Calculated properties

optB88-vdW run on CoTaTe2 (P2_1/c, monoclinic), selenium substitutional on tellurium (5-fold site), 1 of 16 replaced (remark: doubtful: it includes the strain energy of another functional's geometry) finished: substitution energy = -0.47 eV
HSE03 run on CrTiHf2N4 (I-4m2, tetragonal) finished: calculated band gap = 0.00 eV
r2SCAN+rVV10 run on Ge (P43212), Zn substituting for Ge (site 1 of 2), 1 in 48 finished: calculated widest gap near the Fermi level = 0.346 eV, calculated gap between filled and empty levels = 0.000 eV
r2SCAN+D4 run on BiLaO2Te (100) surface (I4mm, tetragonal), t_film = 4.0 Å finished: electron affinity = 2.67 eV
DFT-PBEsol run on LaNa2O6I (R-3, rhombohedral), gadolinium substitutional on lanthanum, 1 of 7 replaced finished: lattice constant a = 5.803 Å, lattice constant c = 14.11 Å, mean distance from the doped site to its 6 nearest neighbours = 2.280 Å, change in volume per atom = -0.836 %
EV93 run on CuSr2, (110)-oriented slab, thickness ~8 Å, Au replacing the outermost Cu atoms finished: density of states within about 0.2 eV of the Fermi level = 1.040 states/eV per atom
HSEsol run on MoW6Ta5 (Immm, orthorhombic) finished: density of states within about 0.4 eV of the Fermi level = 0.549 states/eV per atom
MGGAC run on Al8Mo2Ti (Cm, monoclinic), neutral aluminum-site vacancy (site 3 of 8), supercell of 33 atoms finished: density of states within about 0.4 eV of the Fermi level = 0.377 states/eV per atom